Within MACE-MPA-0 (machine-learned potential), rhombohedral ordered In0.5Al0.5Te (R-3m) is found to have a second-order elastic constant C44 of 22.08 GPa, a Poisson's ratio (Voigt–Reuss–Hill average) of 0.286, a speed of sound (longitudinal, polycrystalline) of 3.204 km s⁻¹, a S-wave velocity of the polycrystalline material of 1.753 km s⁻¹ and a Debye temperature (elastic) of 189.1 K.
tetragonal FrHgNaS2 (I-4m2) was studied in PET-MAD-S 1.6+D3(BJ) (machine-learned potential), where its second-order elastic constant C44 equals 14.06 GPa, its Poisson's ratio (Voigt–Reuss–Hill average) equals 0.252, its speed of sound (longitudinal, polycrystalline) equals 2.841 km s⁻¹, its S-wave velocity of the polycrystalline material equals 1.635 km s⁻¹ and its Debye temperature (elastic) equals 176.5 K.
SrMgIn2Al (I-4m2) was studied in PET-OMAD-S (machine-learned potential), where its second-order elastic constant C44 equals 27.91 GPa, its Poisson's ratio (Voigt–Reuss–Hill average) equals 0.259, its speed of sound (longitudinal, polycrystalline) equals 3.915 km s⁻¹, its S-wave velocity of the polycrystalline material equals 2.232 km s⁻¹ and its Debye temperature (elastic) equals 250.3 K.
Within MACE-MPA-0 (machine-learned potential), trigonal N4Nb2WZr (P3m1) is found to have a second-order elastic constant C44 of 133.9 GPa, a Poisson's ratio (Voigt–Reuss–Hill average) of 0.304, a speed of sound (longitudinal, polycrystalline) of 6.934 km s⁻¹, a S-wave velocity of the polycrystalline material of 3.679 km s⁻¹ and a Debye temperature (elastic) of 549.5 K.
cubic CuHfInNi (F-43m) was studied in r2SCAN meta-GGA, where its second-order elastic constant C44 equals 87.24 GPa, its Poisson's ratio (Voigt–Reuss–Hill average) equals 0.322, its speed of sound (longitudinal, polycrystalline) equals 4.560 km s⁻¹, its S-wave velocity of the polycrystalline material equals 2.336 km s⁻¹ and its Debye temperature (elastic) equals 312.6 K.
trigonal MgO2Sr (P3121) was studied in rigid-ion Morse (force field), where its second-order elastic constant C44 equals 20.72 GPa, its Poisson's ratio (Voigt–Reuss–Hill average) equals 0.377, its speed of sound (longitudinal, polycrystalline) equals 5.298 km s⁻¹, its S-wave velocity of the polycrystalline material equals 2.357 km s⁻¹ and its Debye temperature (elastic) equals 315.8 K.
Within EAM (force field), rhombohedral Al2Fe5 (R-3m) is found to have a second-order elastic constant C44 of 61.48 GPa, a Poisson's ratio (Voigt–Reuss–Hill average) of 0.289, a speed of sound (longitudinal, polycrystalline) of 6.136 km s⁻¹, a S-wave velocity of the polycrystalline material of 3.344 km s⁻¹ and a Debye temperature (elastic) of 477.0 K.
Within PET-OMAD-S (machine-learned potential), trigonal Ag2Al6Cu (P-3m1) is found to have a second-order elastic constant C44 of 33.31 GPa, a Poisson's ratio (Voigt–Reuss–Hill average) of 0.332, a speed of sound (longitudinal, polycrystalline) of 5.337 km s⁻¹, a S-wave velocity of the polycrystalline material of 2.674 km s⁻¹ and a Debye temperature (elastic) of 344.2 K.